{"compound": "stannous sulfide (SnS)", "system": "2D sheet", "method": "TPSS", "remark": "doubtful: the k-points may have missed a band edge, or a crossing of bands", "electron affinity [eV]": 2.97}
{"compound": "CdZnNb2S7", "space_group": "No. 5", "system": "ε_biax = -1.5% in the (001) plane", "method": "PET-OMat-S+D3(BJ) (machine-learned potential)", "volume [Å³ per atom]": 23.2}
{"compound": "MgZnO2", "space_group": "No. 115", "system": "ε_biax = +0.5% in the (001) plane", "method": "LDA", "lowest optical phonon at the zone centre (negative if imaginary) [cm⁻¹]": 186.0}
{"compound": "rocksalt silver monochloride", "system": "ε_biax = +0.5% in the (001) plane", "method": "PET-MAD-S 1.6 (machine-learned potential)", "energy relative to the unstrained cell [meV/atom]": 0.208, "mean in-plane stress, positive in tension [GPa]": 0.301}
{"compound": "CrMn3O8", "space_group": "C2/m", "method": "PBE", "volume [Å³ per atom]": 9.4}
{"compound": "TiNbCSi", "space_group": "No. 160", "system": "under 6 GPa", "method": "PBE", "density of states within about 0.2 eV of the Fermi level [states/eV per atom]": 0.584, "mean Fermi velocity [10⁵ m/s]": 4.243}
{"compound": "BaPbNb2O6", "space_group": "P4/mmm", "system": "P4/mmm order with 33% unlike pairs", "method": "LAK", "computed band gap [eV]": 0.00}
{"compound": "YSc2In3N6", "space_group": "No. 12", "system": "ε_[010] = +0.8%, uniaxial", "method": "PBEsol", "energy relative to the unstrained cell [meV/atom]": 0.568, "uniaxial stress, positive in tension [GPa]": 1.982}
{"compound": "HfSSe", "space_group": "P3m1", "system": "+1.5% uniaxial strain along [1-100]", "method": "PET-OMAD-S+D3(BJ) (machine-learned potential)", "remark": "without LO-TO splitting", "top optical phonon [cm⁻¹]": 304}
{"compound": "K2MoCl3Br3", "space_group": "No. 160", "system": "ε_[0001] = -0.75%, uniaxial", "method": "PBE", "density of states within about 0.2 eV of the Fermi level [states/eV per atom]": 0.618, "spin polarisation near the Fermi level [%]": 100, "largest spin moment on one atom [μB]": 1.630, "energy relative to the unstrained cell [meV/atom]": 0.176, "uniaxial stress, positive in tension [GPa]": -0.136}
{"compound": "Al2AsSb", "space_group": "No. 160", "system": "ε_biax = +0.75% in the (0001) plane", "method": "PET-OMat-S (machine-learned potential)", "energy relative to the unstrained cell [meV/atom]": 1.100, "mean in-plane stress, positive in tension [GPa]": 0.884}
{"compound": "39R-carborundum", "system": "ε_biax = +1.5% in the (11-20) plane", "method": "SCAN", "computed band gap [eV]": 2.04, "experiment": "unstrained SiC (3C): band gap = 2.3 eV (indirect; same value listed for 0 K and room temperature)"}
{"compound": "SrAl2PbO6", "space_group": "No. 123", "method": "MACE-MPA-0 (machine-learned potential)", "remark": "without LO-TO splitting", "top optical phonon [cm⁻¹]": 576}
{"compound": "AsSbSe3", "space_group": "No. 62", "method": "PET-OMat-S+D3(BJ) (machine-learned potential)", "volume [Å³ per atom]": 25.1}
{"compound": "NbRu", "space_group": "P4/mmm", "system": "+1% uniaxial strain along [110], other dimensions held", "method": "PBEsol", "mean distance to the nearest neighbour [Å]": 2.724, "shortest distance from Ru to its first shell of neighbours [Å]": 2.724, "longest distance from Ru to its first shell of neighbours [Å]": 3.367}
{"compound": "theta-CuGa2", "system": "ε_[110] = +1.5%, uniaxial", "method": "PBE", "computed band gap [eV]": 0.00}